Simulation summary

F on O's site in amorphous In-Ga-Zn oxide (In:Ga:Zn = 1:1:4), mean over sites / HISS (remark: a learned potential made the glass; not checked against measurements; the sites that gave a value needn't be typical) / Fermi level, counted upwards from the conduction band minimum, at which the ion takes two electrons and parts into a neutral O vacancy and a distant ion (charge +1) 0.31 eV